Crystal  Space group  Case  Method  Electron affinity [eV]
NbIrS4  Pmn21  (013) surface, ending in S over S (out of IrS2), half a plane of S, Nb (out of Nb2S), S, IrS, NbS and S, from the bulk band edges  r²SCAN+rVV10  5.66
ZrGeO4  I41/a  (001) surface, ending in 2 O over ZrGe, from the bulk band edges  HSE  2.97